Simulation summary

BaCu2Te2 (Pnma); r²SCAN; magnetic moment: 0.00 μB/atom
3R-ScCuO2; Pollmann-Büttner model on r²SCAN+rVV10, with the ions' screening; direct exciton binding energy including phonon screening: 0.0930 eV; direct exciton radius including ionic screening: 6.7 angstrom
PbSn2Se3 (Cmc21); r²SCAN+rVV10, at 0 K, by one route; spontaneous electric polarisation (Ps): 45.9 μC/cm2
triclinic SbNTeO7 (P1); r²SCAN+D4; cell volume per atom: 14.0 Å³ per atom
orthorhombic LuSI (Pmmn), temperature: 300, carriers: holes, doping: 19; r²SCAN's bands with HSE06's correction to the gap (with spin-orbit coupling); theoretical Eg (with SOC): 3.14 eV
rhombohedral TlHg2AuRa4 (R-3m); isotropic Eliashberg theory in PBEsol; isotropic Migdal–Eliashberg critical temperature: 0.4 K
cubic AuLi2Ge (F-43m); PBEsol with the coupling to phonons; electronic specific heat coefficient γ: 3.53 mJ/(mol K²)
tetragonal CoMoP (P4/nmm); PBEsol; cell volume per atom: 11.9 Å³ per atom